We ran PBEsol on Y₄SeTe₅ (#12) and found that its density of states within about 0.2 eV of the Fermi level is 0.178 states/eV per atom, its shear modulus (Hill average) is 19.05 GPa, its Young's modulus (Hill average) is 47.87 GPa, its Poisson's ratio (Hill average) is 0.256, its longitudinal speed of sound in a polycrystal is 3.238 km/s and its transverse speed of sound in a polycrystal is 1.853 km/s.
When AuHg₂InS₄ (#31) is calculated with PBEsol, the volume is 24.5 Å³/atom.